Computed values

According to optB88-vdW//rev-vdW-DF2, SiCl4 adsorbed on Si-terminated CoSi2(111) precovered with 0.7 iPr-dad per nm² (1.49 nm² cell, iPr-dad: 1,4-diisopropyl-1,4-diazabutadiene) (remark: the same calculation in rev-vdW-DF2 missed its lab check on clean surfaces; the clean surface's cell may differ in width) has a change in adsorption energy relative to the clean surface (positive = weaker binding) of -0.17 eV.

According to optB88-vdW//rev-vdW-DF2, Rh(C2H4)2(acac) adsorbed on Rh(111) precovered with 5.7 NH per nm² (1.57 nm² cell, acac: acetylacetonate) (remark: the same calculation in rev-vdW-DF2 missed its lab check on clean surfaces; it may split as it lands; it binds differently on the clean surface) has a change in adsorption energy relative to the clean surface (positive = weaker binding) of 1.06 eV.

According to optB88-vdW//rev-vdW-DF2, H2O adsorbed on a Ru(0001) slab already carrying 1.9 chd per nm² (1.59 nm² cell, chd: 1,3-cyclohexadiene) (remark: the same calculation in rev-vdW-DF2 missed its lab check on clean surfaces; the clean surface's cell may differ in width) has a change in adsorption energy relative to the clean surface (positive = weaker binding) of 0.09 eV.

According to rev-vdW-DF2, HCOOH adsorbed on the (211) face of iridium after preadsorption of 1.6 C5H4CH3 groups per nm² (1.82 nm² cell) (remark: this method missed its lab check on clean surfaces; the clean surface's cell may differ in width) has a change in adsorption energy relative to the clean surface (positive = weaker binding) of 0.03 eV.

According to rev-vdW-DF2, atomic I adsorbed on Ni/Si-terminated NiSi(111) precovered with 1.9 Me-amd per nm² (1.54 nm² cell, Me-amd: N,N'-dimethylacetamidinate) (remark: this method missed its lab check on clean surfaces; the layer rearranges into a higher form than its reference, and a lower one may exist; the search may have missed a lower arrangement of the layer; the clean surface's cell may differ in width) has a change in adsorption energy relative to the clean surface (positive = weaker binding) of -0.01 eV.

According to r2SCAN+rVV10//rev-vdW-DF2, SiH2Cl2 adsorbed on Co/Si-terminated CoSi(100) precovered with 3.2 Me-amd per nm² (1.56 nm² cell, Me-amd: N,N'-dimethylacetamidinate) (remark: the same calculation in rev-vdW-DF2 missed its lab check on clean surfaces; it may split as it lands; an adsorbed state may be short-lived; the layer has a lower arrangement that the search missed; the slab's lower magnetic state isn't used; the clean surface's cell may differ in width; it binds differently on the clean surface) has a change in adsorption energy relative to the clean surface (positive = weaker binding) of 1.40 eV.

According to optB88-vdW//rev-vdW-DF2, CH3* on C6H6-precovered Si-terminated t-MoSi2(112) (1.8 C6H6 per nm²) (1.65 nm² cell) (remark: the same calculation in rev-vdW-DF2 missed its lab check on clean surfaces; an adsorbed state may be short-lived; the clean surface's cell may differ in width) has a change in adsorption energy relative to the clean surface (positive = weaker binding) of 0.24 eV.

According to optB88-vdW//rev-vdW-DF2, MoCl4 adsorbed on Mo(321) precovered with 10.8 O per nm² (1.11 nm² cell) (remark: the same calculation in rev-vdW-DF2 missed its lab check on clean surfaces; the layer rearranges into a higher form than its reference, and a lower one may exist; it may split as it lands; an adsorbed state may be short-lived) has a change in adsorption energy relative to the clean surface (positive = weaker binding) of 2.27 eV.

According to r2SCAN+rVV10//rev-vdW-DF2, Al(CH3CH(CH2)CH3)3 adsorbed on Al/Ni-terminated NiAl(110) precovered with 1.8 acac per nm² (1.64 nm² cell, acac: acetylacetonate) (remark: the same calculation in rev-vdW-DF2 missed its lab check on clean surfaces; an adsorbed state may be short-lived) has a change in adsorption energy relative to the clean surface (positive = weaker binding) of 0.02 eV.

At the RPBE//rev-vdW-DF2 level, Ru(C6H6)(chd) adsorbed on Al-terminated RuAl(100) precovered with 22.3 Ru per nm² (1.61 nm² cell, chd: 1,3-cyclohexadiene) (remark: the same calculation in rev-vdW-DF2 missed its lab check on clean surfaces; the surface itself rearranges; an adsorbate's ring lies on the surface, and has nearly left its metal; it may split as it lands; the search may have missed a lower arrangement of the layer; it binds differently on the clean surface) shows a change in adsorption energy relative to the clean surface (positive = weaker binding) of -4.08 eV.

According to RPBE//rev-vdW-DF2, SiH3CH3 adsorbed on Si-terminated NbSi2(10-12) precovered with 13.7 Si per nm² (1.53 nm² cell) (remark: the same calculation in rev-vdW-DF2 missed its lab check on clean surfaces; the layer has a lower arrangement that the search missed; it binds differently on the clean surface) has a change in adsorption energy relative to the clean surface (positive = weaker binding) of 0.33 eV.

At the rev-vdW-DF2 level, Ni(CH2CHCH2)2/H-covered δ-Ni2Si(100) (b < a < c, Ni-terminated, 7.6 H/nm²) (1.05 nm² cell) (remark: this method missed its lab check on clean surfaces; it binds differently on the clean surface) shows a change in adsorption energy relative to the clean surface (positive = weaker binding) of 0.67 eV.